According to Boltzmann equation in r²SCAN+rVV10, with Mg's mass set to 107.9, AgMgGaTe3 [Cm] (temperature: 300, mass of: Mg, mass: 107.9) has a mean lattice thermal conductivity at 300 K by the Boltzmann equation in r2SCAN, with one element's mass changed of 1.86 W/(m K), a lattice thermal conductivity in its best direction at 300 K by the Boltzmann equation in r2SCAN, with one element's mass changed of 2.29 W/(m K), a lattice thermal conductivity in its worst direction at 300 K by the Boltzmann equation in r2SCAN, with one element's mass changed of 1.64 W/(m K), a ratio of the best direction's lattice thermal conductivity to the worst's at 300 K by the Boltzmann equation in r2SCAN, with one element's mass changed of 1.40, a mean lattice thermal conductivity with one isotope of each element at 300 K by the Boltzmann equation in r2SCAN, with one element's mass changed of 1.87 W/(m K) and a mean width of the phonons, as a share of their frequency, at 300 K by the Boltzmann equation in r2SCAN, with one element's mass changed of 2.97 %. At the r2SCAN level, LiSnBr3 [R3c] shows a formation energy of -1.2 eV per atom.